| Compound | Space group | Functional | Energy of formation [eV per atom] |
|---|---|---|---|
| rhombohedral PdMnSr2O6 | R-3 | r2SCAN+U | -2.07 |
| tetragonal ordered Sr0.8Ca0.2S | I4/mmm | r2SCAN+rVV10 | -2.47 |
| orthorhombic Fe6Ta5Ti | Immm | DFT (r2SCAN) | -0.08 |
| monoclinic ZrCu2Rb2Se4 | C2/m | r2SCAN+rVV10 | -1.16 |